Relaxed structures from a DFT study of a free-standing (010) film of 12 cation layers cut from θ (C2/m) Al2O3; indexed on a 11.8 × 2.9 × 5.6 Å cell, bare

They can include metastable forms, forms that only their symmetry keeps from distorting, and reference structures, such as a clean host or a free molecule. Many lattices were held, and may come from another functional. Learned potentials proposed many of the starting structures, and made any amorphous part.

A film (48 Al and 72 O atoms), relaxed in r2SCAN+rVV10:
120
Lattice="5.6099 0 0 2.7547 11.4199 0 0 0 32.7" pbc="T T F"
O 5.873 1.949 6.989
O 2.605 9.947 6.988
Al 5.667 0.238 7.3
O 4.258 0.105 8.45
O 1.466 0.371 8.449
Al 1.224 2.291 8.402
O 1.74 4.178 8.438
O 6.738 7.717 8.437
Al 7.255 9.605 8.402
Al 1.434 5.947 8.674
Al 4.227 1.259 9.717
Al 4.252 10.636 9.717
O 2.746 2.297 9.76
O 5.669 5.939 9.807
O 2.81 5.955 9.808
O 5.733 9.598 9.759
O 5.72 2.227 9.883
O 2.759 9.668 9.882
Al 2.784 4.122 9.979
Al 5.695 7.773 9.978
O 1.512 0.178 11.23
O 4.212 0.296 11.23
Al 5.595 4.903 11.224
Al 2.883 6.992 11.224
Al 1.324 2.019 11.278
O 1.512 3.968 11.329
O 4.048 4.113 11.285
O 4.431 7.782 11.285
O 6.967 7.927 11.329
Al 7.155 9.875 11.277
Al 4.243 1.264 12.693
O 5.798 2.068 12.738
O 2.721 2.215 12.712
O 5.686 5.879 12.703
O 2.793 6.016 12.703
O 5.758 9.68 12.712
O 2.68 9.826 12.738
Al 4.236 10.63 12.693
Al 2.887 4.15 12.762
Al 5.591 7.745 12.762
O 1.519 0.179 14.161
O 4.204 0.295 14.161
Al 1.379 2.035 14.171
O 1.553 3.97 14.181
O 4.082 4.105 14.181
Al 5.638 4.912 14.165
Al 2.841 6.982 14.165
O 4.396 7.79 14.181
O 6.925 7.925 14.181
Al 7.099 9.86 14.171
Al 4.26 1.272 15.616
O 5.816 2.078 15.622
O 2.736 2.216 15.622
Al 2.908 4.144 15.634
O 5.694 5.89 15.623
O 2.784 6.005 15.623
Al 5.57 7.751 15.634
O 5.741 9.679 15.622
O 2.661 9.817 15.622
Al 4.217 10.623 15.616
O 1.512 0.18 17.075
O 4.211 0.295 17.075
Al 1.388 2.041 17.063
O 1.559 3.969 17.076
O 4.089 4.107 17.076
Al 5.645 4.913 17.082
Al 2.833 6.982 17.081
O 4.388 7.788 17.076
O 6.919 7.926 17.076
Al 7.09 9.854 17.064
Al 4.268 1.273 18.532
O 5.823 2.08 18.517
O 2.742 2.215 18.517
Al 2.916 4.15 18.527
O 5.701 5.89 18.537
O 2.777 6.005 18.536
Al 5.561 7.745 18.527
O 5.735 9.68 18.517
O 2.654 9.815 18.517
Al 4.21 10.623 18.533
Al 1.409 2.035 19.936
Al 7.069 9.86 19.936
O 1.503 0.169 19.995
O 4.22 0.307 19.995
O 1.575 3.971 19.986
O 4.108 4.117 19.96
Al 5.663 4.921 20.006
Al 2.815 6.975 20.005
O 4.37 7.778 19.96
O 6.903 7.925 19.986
O 5.858 2.073 21.413
O 2.784 2.218 21.369
Al 2.973 4.166 21.421
Al 5.506 7.73 21.42
O 5.694 9.678 21.368
O 2.62 9.823 21.413
Al 4.311 1.283 21.473
O 5.694 5.889 21.468
O 2.784 6.007 21.468
Al 4.168 10.614 21.474
Al 1.512 2.064 22.72
Al 6.966 9.833 22.719
O 4.186 3.959 22.816
O 4.292 7.938 22.814
O 1.487 0.23 22.891
O 4.237 0.246 22.89
O 1.55 3.888 22.939
O 6.928 8.008 22.938
Al 5.679 4.927 22.982
Al 2.799 6.97 22.98
Al 2.862 0.238 24.024
O 2.829 5.816 24.248
O 5.647 6.082 24.25
O 2.556 2.007 24.26
Al 3.072 3.896 24.296
Al 5.406 8.002 24.296
O 5.922 9.889 24.26
Al 4.237 5.95 25.398
O 4.028 4.24 25.712
O 4.444 7.661 25.709

A film (48 Al and 72 O atoms), relaxed in r2SCAN+rVV10:
120
Lattice="5.6099 0 0 2.7547 11.4199 0 0 0 32.8" pbc="T T F"
O 5.806 1.744 6.981
O 2.533 9.742 6.976
Al 5.598 0.033 7.291
O 1.4 0.163 8.437
Al 1.159 2.083 8.394
O 1.676 3.969 8.428
O 6.672 7.508 8.426
Al 7.187 9.398 8.391
O 6.947 11.318 8.443
Al 6.979 5.738 8.665
Al 4.162 1.053 9.711
O 5.667 9.39 9.748
Al 4.186 10.43 9.706
O 2.681 2.09 9.751
O 2.746 5.747 9.796
O 5.606 5.731 9.801
O 5.656 2.02 9.876
O 2.693 9.461 9.871
Al 2.719 3.914 9.972
Al 5.629 7.564 9.967
O 4.146 0.091 11.224
Al 5.53 4.695 11.219
Al 2.817 6.782 11.213
O 4.201 11.393 11.218
Al 1.258 1.814 11.273
O 1.447 3.76 11.322
O 3.982 3.905 11.28
O 4.364 7.573 11.273
O 6.901 7.72 11.319
Al 7.089 9.67 11.264
Al 4.176 1.061 12.687
O 5.732 1.864 12.734
O 2.654 2.009 12.706
O 5.619 5.668 12.7
O 2.725 5.806 12.69
Al 5.524 7.535 12.746
O 5.691 9.474 12.701
O 2.614 9.622 12.725
Al 4.17 10.427 12.681
Al 2.821 3.94 12.76
O 4.207 11.398 14.149
O 4.137 0.094 14.158
Al 1.311 1.833 14.174
O 1.486 3.761 14.176
O 4.014 3.894 14.183
Al 5.569 4.699 14.164
Al 2.771 6.769 14.152
O 4.327 7.578 14.163
O 6.857 7.716 14.169
Al 7.031 9.658 14.153
Al 4.194 1.075 15.614
O 5.75 1.879 15.627
O 2.669 2.013 15.625
Al 2.839 3.93 15.648
O 5.623 5.672 15.626
O 2.712 5.788 15.607
Al 5.501 7.536 15.606
O 5.672 9.474 15.605
O 2.595 9.617 15.601
Al 4.15 10.427 15.603
O 4.312 7.568 17.039
O 6.847 7.711 17.05
Al 7.021 9.658 17.026
O 4.146 0.102 17.076
Al 1.317 1.848 17.09
O 1.49 3.759 17.081
O 4.013 3.894 17.105
Al 5.572 4.69 17.088
Al 2.758 6.759 17.062
O 4.204 11.41 17.058
Al 4.21 1.088 18.537
O 5.765 1.89 18.548
O 5.612 5.665 18.548
O 2.691 5.78 18.516
Al 5.487 7.523 18.458
O 5.664 9.473 18.474
O 2.598 9.615 18.466
Al 4.148 10.44 18.512
O 2.683 2.025 18.556
Al 2.84 3.931 18.583
Al 7.008 9.668 19.848
O 4.271 7.561 19.88
O 6.824 7.702 19.914
O 4.155 0.095 19.981
Al 1.345 1.854 20.038
O 1.483 3.779 20.012
Al 5.565 4.702 20.034
Al 2.73 6.734 19.976
O 4.203 11.405 19.973
O 3.992 3.952 20.08
Al 5.441 7.553 21.247
O 5.622 9.463 21.268
O 2.591 9.553 21.303
Al 4.1 10.434 21.43
Al 4.219 1.072 21.477
O 5.775 1.843 21.451
O 2.739 2.049 21.485
O 5.607 5.735 21.482
O 2.719 5.836 21.5
Al 2.804 3.944 21.583
Al 6.931 9.603 22.554
O 4.276 7.802 22.718
O 6.856 7.787 22.734
O 6.866 11.326 22.796
O 1.446 3.763 22.857
Al 2.78 6.895 22.899
O 4.123 11.331 22.912
Al 5.7 4.821 23.008
Al 1.144 1.891 23.089
O 4.056 4.1 23.198
Al 5.526 11.288 23.944
Al 5.529 7.759 23.974
O 5.461 1.912 24.235
O 5.896 9.514 24.249
O 2.618 1.557 24.358
O 5.408 6.021 24.389
O 2.681 6.421 24.533
Al 3.994 2.641 24.602
Al 3.818 5.204 24.852
O 3.804 3.838 25.824
